Within r2SCAN meta-GGA, a (100)-oriented surface of LaIrGeN (space group P4/nmm) (8.1 Å film) is found to have a calculated bandgap of 0.00 eV.

A (10-10)-oriented slab of Ti3In3Al2 (about 13 Å thick (on the ordered crystal's own axes), with Ga for the outermost Al) was studied in HSE06 hybrid DFT, where its calculated bandgap equals 0.00 eV.

In5AlAs4Sb2 (space group Pm) was studied in HSE06 hybrid DFT, where its calculated bandgap equals 0.20 eV.

Within HSEsol, a (001)-oriented surface of NiSbTe (space group P213) (12.5 Å film) is found to have a calculated bandgap of 0.00 eV.

A (010)-oriented slab of Y2PtGa2 (about 8 Å thick (on the ordered crystal's own axes), with Al for the outermost Ga) was studied in HISS, where its calculated bandgap equals 0.00 eV.

A 2D form of AgBSe2 (space group P-1) (1 layer) was studied in v2-sregTM, where its calculated bandgap equals 1.75 eV.

FeW3B4 (space group Pc) was studied in PBEsol+DMFT, where its calculated bandgap equals 0.00 eV.

Within HSE06 hybrid DFT, a (11-20)-oriented surface of SrYAu2Zn2 (space group P-3m1) (6.8 Å film) is found to have a calculated bandgap of 0.00 eV.

Sn3S4Se2 (space group C2/m) was studied in GLLB-SC, where its calculated bandgap equals 1.71 eV.

Within HSE06 hybrid DFT, a (100)-oriented surface of GdRu4Sn6 (space group I-42m) (10.2 Å film) is found to have a calculated bandgap of 0.00 eV.

Within optB86b-vdW, a (101)-oriented surface of Ba4CuZn (space group P4/mmm) (11.5 Å film) is found to have a calculated bandgap of 0.00 eV.

Within HSE06 hybrid DFT, a (10-10)-oriented surface of Sc4RuZnGa2 (space group R-3m) (6.7 Å film) is found to have a calculated bandgap of 0.00 eV.